crystal & symmetry & system & theory & remark & result \\
\hline
Ca3 O4 Sr1 & No. 221 & +2% (001) biaxial strain & vdW-DF-C09 & - & volume 15.0 Å³ per atom \\
Be1 Cd4 S1 Se4 & No. 160 & - & PBEsol & doubtful & mean electronic relative permittivity 7.289; long-wavelength refractive index (mean over directions) 2.700 \\
Ga4 Hg1 Sb4 Te1 & No. 160 & [11-20] axis strained uniaxially by -2% & PBEsol & - & volume 29.3 Å³ per atom \\
MgTiCuIn & P4mm & - & PET-OMat-S (machine-learned potential) & - & lowest optical phonon at the zone centre (negative if imaginary) 88.25 cm⁻¹ \\
CdGaSbTe & R3m & - & GW (G0W0 from HSE06) & - & calculated smallest direct gap 0.915 eV \\
Cu1 Pd1 Ti2 & No. 123 & - & HSE06 & - & elastic Debye temperature 338.4 K \\
As1 Ba1 Ru1 & No. 129 & +1% (001) biaxial strain & WC & doubtful: it relaxed to a cell whose proportions differ from the given one's by over 8% & density of states within about 0.2 eV of the Fermi level 0.771 states/eV per atom; energy relative to the unstrained cell 1.897 meV/atom; mean in-plane stress, positive in tension 0.998 GPa \\
Al2 Cu3 O6 Y1 & No. 12 & - & optPBE-vdW & - & formation energy -2.33 eV per atom \\
As1 Ca2 Sb2 & No. 71 & - & HSE06 & - & density of states within about 0.2 eV of the Fermi level 0.197 states/eV per atom \\
Ag2 Hf1 & No. 191 & - & r2SCAN & doubtful & lowest optical phonon at the zone centre (negative if imaginary) 54.26 cm⁻¹ \\
Ca2Hf3O8 & C2/m & +1.5% shear strain between [100] and [010] & r2SCAN & - & energy relative to the unstrained cell 0.337 meV/atom; shear stress 0.511 GPa \\
Ba1 O8 Pd1 V2 & No. 147 & (11-20) in-plane biaxial strain of +2%, no out-of-plane cell relaxation & HSE06 & - & calculated smallest direct gap 3.420 eV \\
MgCeSn & I4/mmm & - & HSE06 & - & magnetic moment 0.39 μB per atom \\
CrW2CN2 & C2 & at 5 GPa & PBEsol & - & density of states within about 0.2 eV of the Fermi level 0.542 states/eV per atom; spin polarisation near the Fermi level 12.49 %; largest spin moment on one atom 0.532 μB \\
La3 P2 S1 & No. 164 & - & vdW-DF3-opt1 & - & volume 26.3 Å³ per atom \\
Al2 Mo1 Zn1 & No. 139 & - & HSE06 & doubtful: it includes the strain energy of another functional's geometry & formation energy -0.31 eV per atom \\
Nb1 Se4 Ti1 & No. 10 & - & GFN1-xTB (tight binding) & doubtful: it relaxed to a cell whose proportions differ from the given one's by over 8% & lowest optical phonon at the zone centre (negative if imaginary) 64.12 cm⁻¹ \\
Ba2 Cd1 O3 & No. 164 & - & LDA (VWN) & - & hole mass (harmonic mean over directions) 0.956 m_e \\
La1 Lu3 O6 & No. 31 & +2% (100) biaxial strain & PBEsol & - & volume 13.1 Å³ per atom \\
Ba1 In2 La1 Zn2 & No. 164 & - & BLYP & - & density of states within about 0.4 eV of the Fermi level 0.556 states/eV per atom; highest zone-centre vibration of the computed cell 152.7 cm⁻¹ \\
PbGe2SSeTe & I4mm & - & GAM & - & electron effective mass 0.48 electron masses \\
Ba2TlSbO6 & I4/m & at 12 GPa & HSE12s+SOC & without LO-TO splitting & highest zone-center phonon 844 cm⁻¹ \\
Ac1 Ag2 B1 S2 Se2 & No. 5 & - & SevenNet-0 (machine-learned potential) & - & volume 21.8 Å³ per atom \\
In4 Rb1 & No. 139 & - & PET-MAD-S 1.6 (machine-learned potential) & - & volume 30.9 Å³ per atom \\
Cu1 La1 Sn1 & No. 216 & - & LDA & - & Poisson's ratio (Hill average) 0.294; longitudinal speed of sound in a polycrystal 4.185 km/s; transverse speed of sound in a polycrystal 2.259 km/s; elastic Debye temperature 261.2 K \\
RuPdNi2Ge2 & P4mm & - & r2SCAN & - & resistivity from phonons at 300 K (in the basal plane) 69.69 μΩ cm; resistivity from phonons at 300 K (along c) 62.85 μΩ cm; electron-phonon coupling constant λ 0.369; electrons' mean free path at 300 K 3.674 nm \\
C4 Mo1 Sn1 W2 & No. 156 & - & PBEsol & without LO-TO splitting & highest zone-center phonon 747 cm⁻¹ \\
As1 Ba1 Rh2 & No. 166 & in the unit cell of BaRh2Sb & PBEsol & - & lowest optical phonon at the zone centre (negative if imaginary) 41.60 cm⁻¹ \\
Sr2AgZn & Fm-3m & - & PBEsol & - & volume 28.2 Å³ per atom \\
Sr2SeTe & R-3m & - & HLE16 & - & calculated band gap 2.95 eV \\
Al4 Cu1 Ni5 & No. 123 & - & PBEsol & - & lowest optical phonon at the zone centre (negative if imaginary) 96.87 cm⁻¹; resistivity from phonons at 300 K (in the basal plane) 5.912 μΩ cm; resistivity from phonons at 300 K (along c) 8.958 μΩ cm; electron-phonon coupling constant λ 0.207; electrons' mean free path at 300 K 17.06 nm \\
Co1 La1 P1 & No. 109 & -1.6% (001) biaxial strain & PET-OMat-S (machine-learned potential) & without LO-TO splitting & highest zone-center phonon 310 cm⁻¹ \\